Relaxed structures from a DFT study of Zr on Hf's site in free-standing monolayer 1T-HfSe2

They can include metastable forms and reference structures, such as a clean host or a free molecule. Learned potentials proposed many of the starting structures, and made any amorphous part.

A slab (Hf35Se72Zr, charge -1, net moment 1 μB), relaxed in HSE06:
108
Lattice="22.623 0 0 -11.3115 19.5921 0 0 0 19" pbc="T T F"
Se 1.9 1.095 7.931
Se 5.658 1.089 7.933
Se 9.429 1.089 7.94
Se 13.198 1.088 7.941
Se 16.967 1.09 7.944
Se 20.724 1.093 7.928
Se 0.001 4.354 7.931
Se 3.773 4.355 7.925
Se 7.544 4.357 7.938
Se 11.313 4.355 7.938
Se 15.082 4.356 7.942
Se 18.851 4.355 7.931
Se -1.886 7.622 7.934
Se 1.888 7.622 7.93
Se 5.66 7.623 7.939
Se 9.428 7.623 7.943
Se 13.197 7.622 7.946
Se 16.965 7.622 7.94
Se -3.772 10.888 7.942
Se 0.001 10.889 7.937
Se 3.774 10.889 7.943
Se 7.544 10.888 7.946
Se 15.081 10.887 7.946
Se -5.656 14.151 7.946
Se -1.885 14.153 7.944
Se 1.888 14.154 7.948
Se 5.658 14.153 7.948
Se -7.542 17.413 7.944
Se -3.77 17.415 7.937
Se 0.003 17.416 7.947
Se 3.773 17.416 7.943
Se 7.544 17.416 7.95
Se 11.31 17.4 7.932
Se 11.313 10.888 7.953
Se 9.428 14.148 7.955
Se 13.195 14.149 7.95
Zr 0.002 0 9.499
Hf 3.762 -0.002 9.495
Hf 7.534 0.001 9.498
Hf 11.312 0 9.502
Hf 15.09 0 9.505
Hf 18.862 0.003 9.504
Hf -1.876 3.259 9.492
Hf 1.885 3.261 9.489
Hf 5.655 3.259 9.491
Hf 9.425 3.259 9.494
Hf 13.199 3.258 9.498
Hf 16.971 3.26 9.496
Hf 0.001 6.528 9.486
Hf 3.773 6.524 9.49
Hf 7.54 6.526 9.496
Hf 11.311 6.527 9.501
Hf 15.083 6.526 9.499
Hf 18.854 6.522 9.492
Hf -5.655 9.796 9.5
Hf -1.885 9.796 9.495
Hf 1.888 9.795 9.494
Hf 5.657 9.797 9.501
Hf 9.425 9.797 9.507
Hf 13.198 9.797 9.506
Hf -7.541 13.069 9.508
Hf -3.77 13.067 9.503
Hf 0.002 13.066 9.502
Hf 3.773 13.066 9.506
Hf 7.541 13.069 9.51
Hf 11.31 13.065 9.514
Hf -5.659 16.333 9.503
Hf -1.887 16.334 9.505
Hf 1.888 16.334 9.509
Hf 5.658 16.334 9.511
Hf 9.427 16.334 9.51
Hf 13.19 16.332 9.507
Se -1.882 5.444 11.049
Se 1.884 5.444 11.044
Se 0 8.704 11.048
Se 0.003 2.192 11.067
Se 3.768 2.177 11.05
Se 7.538 2.177 11.06
Se 11.31 2.177 11.057
Se 15.083 2.178 11.064
Se 18.856 2.179 11.055
Se 5.654 5.44 11.053
Se 9.424 5.439 11.055
Se 13.198 5.44 11.058
Se 16.97 5.442 11.054
Se -3.768 8.705 11.054
Se 3.769 8.704 11.055
Se 7.539 8.704 11.058
Se 11.312 8.704 11.064
Se 15.085 8.705 11.059
Se -5.653 11.971 11.061
Se -1.885 11.97 11.055
Se 1.885 11.969 11.058
Se 5.653 11.97 11.062
Se 9.425 11.971 11.07
Se 13.199 11.971 11.066
Se -7.539 15.238 11.068
Se -3.77 15.237 11.059
Se 0 15.238 11.065
Se 3.77 15.236 11.064
Se 7.541 15.237 11.075
Se 11.313 15.239 11.068
Se -9.412 18.5 11.071
Se -5.655 18.503 11.057
Se -1.886 18.505 11.062
Se 1.884 18.504 11.063
Se 5.656 18.504 11.068
Se 9.413 18.497 11.068
